W₂S₃Se in P3m1, #156, uniaxially strained by +2% along [112̄0]; GLLB-SC; calculated Eg (direct) 1.605 eV